r2SCAN+rVV10 predicts that Te2SeO7 (Pmn21) has a bulk modulus of 35 GPa.
r2SCAN+rVV10 predicts that Ag₃PTe₄ (Pmn2₁, #31) has a hole mass (along a) of 0.13 m_e, a hole mass (along b) of 0.91 m_e and a hole mass (along c) of 1.3 m_e.
DFT-r2SCAN gives Rb2Bi(IO3)5 (Aem2) an elastic constant (C11) of 52.9 GPa, an elastic constant (C12) of 24.0 GPa, an elastic constant (C13) of 6.2 GPa, an elastic constant (C22) of 64.2 GPa, an elastic constant (C23) of 20.9 GPa and an elastic constant (C33) of 48.4 GPa.
DFT-r2SCAN gives ordered PdIn₀.₂₅Al₀.₇₅ (R3, #146) a nearest neighbours (Pd–Al) of 2.55 Å and a nearest neighbours (Pd–In) of 2.69 Å.
r2SCAN+U predicts that BaMgCrF₇ (P2₁/c, #14) has a distance to the next valence band of its spin of 0.00 eV and a distance to the valence top of the other spin of 1.46 eV.
DFT-r2SCAN predicts that MnNi3Pt12 (P4/mmm) has a states at the Fermi level per eV per atom of its element (Mn 3d) of 0.25, a states at the Fermi level per eV per atom of its element (Ni 3d) of 1.91 and a states at the Fermi level per eV per atom of its element (Pt 5d) of 1.01.
r2SCAN+U predicts that Co₂P₂O₇ (cobalt pyrophosphate) (P2₁/c, #14) has a largest spin moment within a sphere of 2.62 μB and a best other order less best altermagnet of -3.0 meV per magnetic atom.
DFT-r2SCAN gives VNiIr₆ (Fmmm, #69) a mean Bader charge (V) of 1.35 e, a mean Bader charge (Ni) of 0.20 e and a mean Bader charge (Ir) of -0.26 e.
DFT-r2SCAN gives BaAg₂CuF₆ (P2₁/c, #14) an energy above hull of 81 meV/atom, a cohesive energy of 3.90 eV/atom and a density of 5.65 g/cm³.
r2SCAN+U shifted to the HSE06 gap gives TaMoO₄ (Cmmm, #65) a theoretical onset above band gap of 0.98 eV, an onset of direct absorption at 10 per μm of 3.10 eV, a direct absorption at 589 nm of 0.18 per μm and an efficiency of an ideal solar cell 0.5 μm thick by direct absorption of 8.1 %.
DFT-r2SCAN gives YAu2Al (R-3m) a plasma frequency of 6.36 eV, a rms Fermi velocity of 8.45 ×10⁵ m/s, a resistivity times mean free path of 10.7 ×10⁻¹⁶ Ω m², a lowest plasma frequency of 5.12 eV, a highest plasma frequency of 6.90 eV and a resistivity times mean free path along best axis of 9.53 ×10⁻¹⁶ Ω m².
r2SCAN+rVV10 shifted to the HSE06 gap gives Cs₃GeCl₇ (P4/mbm, #127) a refractive index at long wavelengths of 1.73, an electronic permittivity of 2.98, a refractive index at 589 nm of 1.76, a birefringence at long wavelengths of 0.001, a birefringence at 589 nm of 0.002 and a Abbe number of 34.